Simulation summary

Crystal  Symmetry  Case  Functional  Remark  Result
diamond cubic Si  Fd-3m  Se on Si's site next to a vacancy of Si, charge 0, spin 1, about C3v symmetry, nucleus: Si with 4 Si at 2.36 to 2.37 Å, 3.99 Å from the atom with the most spin, mean of 6 alike  HSE  the ground state is unsure  Voronoi spin population of the atom 0.032 electrons; l = 0 projected spin population in the atom's PAW sphere 0.003 electrons; p-orbital spin population in the atom's PAW sphere 0.012 electrons; d-projected spin magnetization within the atom's PAW sphere 0.001 electrons
the gas-phase dissociative electron attachment e⁻ + GeH3(SH) → GeH3⁻ + SH  -  -  PBE0-D3(BJ)//ωB97X-D3(BJ)  not checked against measurements  thermodynamic threshold (T = 0 K) 1.70 eV
Ti on the Al site at the Σ5 (310)[001] symmetric tilt grain boundary of L1_2 Al3Sc  -  boundary loaded with 0.95 solute atoms per nm²  LDA + Landauer transport  the same calculation in r2SCAN missed its lab check on pure metals' clean boundaries; what a magnetic solute adds depends strongly on the functional; the functionals differ on the solute's moment; may not be converged; its magnetic state is unsure  spin-up specific resistance 3.76 fΩ m²; specific resistance for spin-down electrons 3.76 fΩ m²
alpha-quartz SiO2  -  interstitial Si (Si(i)), charge +2, C1 symmetry, local vibrational mode: the highest of 3 found about its light atoms, mostly of atoms other than the defect's Si, in a phonon gap  r²SCAN  its lab check passed, but had no case like this; further local modes may be missing  harmonic wavenumber 1028 1/cm; harmonic frequency with the defect's ²⁸Si replaced by ³⁰Si 1026 1/cm
BaPd2P2  P4/mmm  r2SCAN-relaxed structure  r²SCAN with spin–orbit coupling + Boltzmann transport with a constant mean free path  the same calculation in r2SCAN missed its lab check; so anisotropic that a polycrystal's value can lie far from the mean  295 K Hall concentration (unsigned, from the mean Hall coefficient) 3.46 ×10²² cm⁻³; μ_H/λ at 295 K (mean free path λ in nm) 0.812 cm²/Vs
beta-PdBi2  -  r2SCAN-relaxed structure  LAK + Boltzmann transport with a constant mean free path  the same calculation in r2SCAN missed its lab check; without dispersion, so weakly bound layers or chains may lie too far apart; the lattice has imaginary phonons at 295 K in one or more functionals  295 K Hall concentration (unsigned, from the mean Hall coefficient) 2.48 ×10²² cm⁻³; μ_H/λ at 295 K (mean free path λ in nm) 2.01 cm²/Vs
initially bare AlN(10-10), after replacing 3.2 N per nm² by 3 Br each  -  removal of one surface atom as AlBr3(g), 0.93 nm² supercell  RPBE//r²SCAN+rVV10  not checked against measurements; a rebuilt layer, which a real surface needn't reach; an upper bound  energy of removal at the most favourable site found, using surface ligands where any are needed 0.95 eV
interstitial Cl in amorphous In-Zn oxide (In:Zn = 1:2)  -  at a site where it rests at charge -1 as a chloride ion, with Cl bonded to Zn at 2.60 Å, In at 2.64 Å, Zn at 2.69 Å, Zn at 2.77 Å, Fermi level at the conduction band minimum, against ½Cl2  HSE06 (relaxed in HSE06)  a learned potential made the glass; not checked against measurements; one site in one model  energy required to form the defect in charge state -1 -0.58 eV